First-principles data

At the MACE-MPA-0 (machine-learned potential) level, a neutral native B interstitial (B_i) in β-FeB (32-atom host supercell, Fe-rich regime) shows a ΔE_f of 3.34 eV. According to r²SCAN, a neutral Zr monovacancy (VZr) (site 2 of 2) in HfZr2Ti2N5 (Cm) (30-atom supercell, elemental reference states) has a ΔE_f of 2.45 eV. At the DFT-LDA level, a neutral N monovacancy (VN) (next to 2 Al and 2 B) in AlBN2 (Pmc2_1) (64-atom supercell, elemental reference states) (remark: doubtful: it includes the strain energy of another functional's geometry) shows a ΔE_f of 5.79 eV. According to PET-OMat-S (machine-learned potential), a neutral W monovacancy (VW) in a sheet of WS2 (36-atom host supercell, W-rich regime) has a ΔE_f of 5.78 eV. At the DFT-LDA level, a neutral Fe monovacancy (VFe) in FePtNi6 (P4/mmm) (32-atom supercell, elemental reference states) (remark: doubtful: it includes the strain energy of another functional's geometry) shows a ΔE_f of 2.59 eV. At the r²SCAN level, a neutral Mg vacancy in MgCdSnSiO6 (R3) (70-atom cell, from the pure elements) shows a ΔE_f of 8.88 eV. According to GGA-PBE, a neutral Ti antisite on the Al site (TiAl) (site 2 of 4) in Ti3Al5 (Pmmm) (32-atom host supercell, Ti-rich regime) (remark: doubtful: it includes the strain energy of another functional's geometry) has a ΔE_f of 0.19 eV. According to MACE-MPA-0 (machine-learned potential), a neutral Al monovacancy (VAl) (site 2 of 3) in GaAl5P2As4 (Cm) (36-atom supercell, elemental reference states) has a ΔE_f of 3.35 eV. At the GGA-PBEsol level, a neutral P monovacancy (VP) in wurtzite GaP (36-atom host supercell, Ga-rich regime) shows a ΔE_f of 2.62 eV. According to r²SCAN, a neutral Ga monovacancy (VGa) (3-fold site) in Ga3AsN2 (Cmc2_1) (36-atom supercell, elemental reference states) has a ΔE_f of 4.97 eV. According to PET-OMat-S (machine-learned potential), a neutral Ta monovacancy (VTa) in Li2TaNbO6 (R3) (40-atom supercell, elemental reference states) has a ΔE_f of 17.29 eV. According to GGA-PBEsol, a neutral Co-on-Si antisite in fluorite-type CoSi2 (Fm-3m) (24-atom cell, Si-rich) has a ΔE_f of 2.92 eV. According to MACE-MPA-0 (machine-learned potential), a neutral O vacancy (site 5 of 5) in In2GeSiO7 (Cm) (33-atom cell, from the pure elements) has a ΔE_f of 5.17 eV. According to GGA-PBEsol, a neutral O monovacancy (VO) in Ba2WReO6 (Fm-3m) (30-atom supercell, elemental reference states) (remark: doubtful) has a ΔE_f of 5.37 eV. According to r²SCAN, a neutral S monovacancy (VS) (next to 1 Mo and 2 Ta) in a sheet of TaWMoS6 (27-atom supercell, elemental reference states) has a ΔE_f of 3.28 eV. According to GGA-PBEsol, a neutral Ti monovacancy (VTi) (site 1 of 3) in HfTi5N6 (P-3m1) (48-atom supercell, elemental reference states) has a ΔE_f of 3.97 eV.